MACE-MPA-0 (machine-learned potential) run on AgAl12NiRh2 in #139, under 2 GPa finished: mean atomic volume = 15.1 A^3/atom
r2SCAN meta-GGA run on K3MoI6 in Fm-3m finished: mean atomic volume = 45.3 A^3/atom